Computed values

According to HISS, a (110) slab of Co2Ir3W (~8 Å thick, indexed on the ordered crystal's axes, outermost Co replaced by Cu) (remark: doubtful: the run may have ended in a false, metastable or unconverged electronic or spin state) has a net moment of 0.63 μB/atom.
At the PBEsol level, ordered PbS0.6Se0.4 [#139] shows a bulk modulus of 57 GPa.
At the r2SCAN+rVV10 level, AgAu12Zn3 [#123] shows a density of states within about 0.4 eV of the Fermi level of 0.276 states/eV per atom.
According to TASK, a (010)-oriented surface of IrSiTe [#14] (9.4-Å-thick slab) has a theoretical band gap of 0.26 eV.
According to r²SCAN, a (11-20)-oriented surface of HgS2Sn [#164] (7.3-Å-thick slab) has an ionization energy of 5.24 eV.
At the LAK level, CrCsH6MgRb [#156] shows a largest spin moment on one atom of 2.033 μB and an energy of mixing from Cs2MgCrH6 and Rb2MgCrH6 in the P-3m1 structure of 3.444 meV/atom.
According to PBEsol, CoCu3Ni [#8] has a volume of 10.9 Å³/atom.
At the vdW-DF2 level, As2BaCu6 [#123] shows a density of states within about 0.4 eV of the Fermi level of 0.282 states/eV per atom.
According to HSE06, BrI2PZn3 [#6] has a lattice constant a of 6.947 Å, a lattice constant b of 4.119 Å and a lattice constant c of 7.164 Å.
At the PET-OMat-S (machine-learned potential) level, Zn substituting for Ga in V6PtGa [Pm-3] (1 in 4) shows a substitution energy of 0.86 eV.
According to HSE06, a Nb-for-Ta substitution in CRhTa2 [#166] (on 1 of 14 sublattice sites) has a density of states within about 0.4 eV of the Fermi level of 0.384 states/eV per atom.
At the PBEsol level, a Bi-for-Ag substitution (site 2 of 2) in Ag3PSe4 [#31] (on 1 of 12 sublattice sites) shows a substitution energy of 0.40 eV.
According to B3LYP, an Ir-for-Rh substitution in H4Li3Rh [#63] (on 1 of 8 sublattice sites) has a theoretical widest gap near the Fermi level of 1.492 eV and a theoretical gap between filled and empty levels of 1.492 eV.
At the HSE06 level, Se substituting for F (site 1 of 3) in ZnInF5 [C2/c] (1 in 20) shows a theoretical widest gap near the Fermi level of 2.485 eV, a theoretical gap between filled and empty levels of 2.485 eV, a net spin moment of the cell of 1 μB and a largest spin moment on one atom of 0.642 μB.
At the PBEsol level, Al4C4Nb7Ti [#156] shows a density of states within about 0.4 eV of the Fermi level of 0.373 states/eV per atom.
At the PBEsol level, a (101)-oriented surface of Ba4PSn [#123] (13.7-Å-thick slab) shows a theoretical band gap of 0.00 eV.
According to PBEsol, a (100)-oriented surface of BiSbTi2Zr2 [#107] (7.9-Å-thick slab) has a density of states within about 0.2 eV of the Fermi level of 1.262 states/eV per atom.
According to r2SCAN+SOC, an Al-for-Ga substitution (site 1 of 5) in Ba2CuGa7 [#21] (on 1 of 21 sublattice sites) (remark: doubtful: it includes the strain energy of another functional's geometry) has a substitution energy of 0.14 eV.
According to r2SCAN+SOC, Mo5NbW4 [#123] has a density of states within about 0.4 eV of the Fermi level of 0.480 states/eV per atom.
According to r²SCAN, a neutral Pd vacancy in FeCoPdNi [P4mm] (32-atom cell) has a density of states within about 0.4 eV of the Fermi level of 0.768 states/eV per atom, a spin polarisation near the Fermi level of -64.45 %, a net spin moment of the cell of 47.39 μB and a largest spin moment on one atom of 3.037 μB.
At the BEEF-vdW level, a neutral Si-on-Mn antisite defect (next to 11 Mn and 1 Si) in Mn8Si [#139] (27-atom supercell) (remark: doubtful) shows a spin polarisation near the Fermi level of -1.88 %.
At the r2SCAN+D3(BJ) level, Pb substituting for Sn in SnSe5 [C2/m] (1 in 6) shows a substitution energy of 1.00 eV.
At the r2SCAN+rVV10 level, CuGaMn [#189] shows a net moment of 1.22 μB/atom.
At the PBEsol level, a neutral vacant Bi site in BiCu3S4 [#121] (32-atom supercell) shows a density of states within about 0.4 eV of the Fermi level of 0.684 states/eV per atom.
At the HSE06 level, a (110)-oriented surface of Au2CuTa [#123] (4.1-Å-thick slab) shows a density of states within about 0.2 eV of the Fermi level of 0.575 states/eV per atom.
At the r²SCAN level, a Ga-for-Ge substitution in AlGeV6 [#200] (on 1 of 4 sublattice sites) shows a lattice constant a of 4.762 Å, a mean distance from the doped site to its 12 nearest neighbours of 2.677 Å and a change in volume per atom of 0.182 %.
According to SOGGA, a (10-10)-oriented surface of AuCuRh2Sc4 [#166] (5.3-Å-thick slab) has a density of states within about 0.2 eV of the Fermi level of 0.845 states/eV per atom.
According to r2SCAN+rVV10+SOC, a Ta-for-Al substitution in AlO4W [#12] (25% Ta doping) has a theoretical widest gap near the Fermi level of 0.983 eV and a theoretical gap between filled and empty levels of 0.000 eV.
According to SG4, a Sn-for-Sc substitution (site 2 of 4) in ordered Sc0.5In0.25Al0.25N [#25] (25% Sn doping) has a theoretical widest gap near the Fermi level of 1.029 eV and a theoretical gap between filled and empty levels of 0.000 eV.
At the r²SCAN level, ordered Mo0.5W0.5Ir2Al [#123] shows a density of states within about 0.4 eV of the Fermi level of 0.312 states/eV per atom.
At the PBEsol+DMFT level, an Al-for-Cr substitution (4-fold site) in C6Cr23 [#225] (on 1 of 23 sublattice sites) shows a largest lasting moment of a d shell in the paramagnet of 0.578 μB and a largest instantaneous moment of a d shell of 2.119 μB.
At the r²SCAN level, an O-for-F substitution in F6MoSr [#148] (4.17% O doping) (remark: doubtful: the cells may differ in a second way, such as a distortion that only some of them made, so their differences needn't come from the stated change) shows a density of states within about 0.4 eV of the Fermi level of 0.165 states/eV per atom.